{"compound": "Mg4Bi2O", "space_group": "I4/mmm", "method": "PBEsol", "volume [Å³ per atom]": 20.2}
{"compound": "L12 TiCo3", "space_group": "Pm-3m", "system": "+2.4% biaxial strain in the (110) plane", "method": "PBEsol", "remark": "without LO-TO splitting", "highest zone-center phonon [cm⁻¹]": 286}
{"compound": "In2GaAlN4", "space_group": "I-4", "method": "SCAN", "electron effective mass [electron masses]": 0.14}
{"compound": "BaCuAlSi2", "space_group": "I-4m2", "method": "HSE06", "volume [Å³ per atom]": 19.8}